Computed values

According to r²SCAN, cubic Zr₂TcIr (space group Fm-3m) has a formation energy of -0.80 eV per atom.